DFT results

BaSrAuSb (F-43m) by DFT (PBEsol) (remark: doubtful) => average high-frequency dielectric constant 23.14, directionally averaged long-wavelength refractive index 4.810
Ta4CuGa intermetallic (I422) by DFT (r2SCAN) => calculated E_gap 0.00 eV
V6RhGa (Pm-3) by hybrid DFT (HSE06) => V/N 13.2 Å^3/atom
face-centered cubic Au, +3% equibiaxial strain in (111) by hybrid DFT (HSE06) => density of states N(E) averaged over approximately E_F ± 0.2 eV 0.235 states/eV per atom, avg. Fermi velocity v_F 16.34 10⁵ m/s, mean in-plane stress σ_∥ (positive = tensile) 3.238 GPa
Zr4PtCu (I422) by WC => density of states N(E) averaged over approximately E_F ± 0.2 eV 1.115 states/eV per atom
Hf3S2Se3Te (Cm) by HSE06+D3(BJ) => formation enthalpy -1.36 eV atom⁻¹
LaMo2Si2C (P4/mmm) by rVV10 => V/N 16.7 Å^3/atom
Ba2Bi2O2S3 (C2/m), -1.5% equibiaxial strain in (100) by hybrid DFT (HSE06) => calculated E_gap 2.32 eV
barium titanium selenide Ba3TiSe5 (I4/mcm) by DFT-LDA => calculated E_gap 0.98 eV
ordered Ge0.5Si0.5S2 (I-4) by DFT (r2SCAN) => directionally averaged hole effective mass (harmonic mean) 1.213 m₀, G_H 19.10 GPa, isotropic Young's modulus in the Voigt–Reuss–Hill (VRH) scheme 46.46 GPa, elastic stiffness constant C11 52.97 GPa, elastic stiffness constant C12 -1.62 GPa
ordered Mg0.2Zn0.8Se0.4Te0.6 (R3m), uniaxial [1-100] strain of -2% by hybrid DFT (HSE06) => a 4.200 angstrom, c lattice constant 52.73 angstrom, crystallographic density D_x 5.043 g/cm³, average nearest-neighbor distance ⟨d_NN⟩ 2.562 angstrom, minimum first-shell distance around Mg 2.704 angstrom, d_max from Mg to its first coordination shell 2.793 angstrom
ordered CaSn0.5Ge0.5Se2 (P2/m) by SevenNet-l3i5 (machine-learned potential) (remark: without LO-TO splitting) => highest-frequency Γ mode without LO–TO splitting 191 cm-1
CdZn2Se2Te (P3m1) by PET-OMAD-S (machine-learned potential) => V/N 26.0 Å^3/atom
RbZn5 (P6/mmm) by DFT (r2SCAN) => crystallographic density D_x 5.692 g/cm³, average nearest-neighbor distance ⟨d_NN⟩ 2.781 angstrom, a 5.766 angstrom, c lattice constant 4.178 angstrom, mean distance between the Zn site and its first-shell neighbors 2.742 angstrom
CaInAsO (P63mc) by DFT-LDA => directionally averaged hole effective mass (harmonic mean) 0.181 m₀
lithium hafnium iridium germanide LiHfIrGe (F-43m), same cell size and shape as LiHfIrSi by DFT (PBEsol) (remark: without LO-TO splitting) => highest-frequency Γ mode without LO–TO splitting 415 cm-1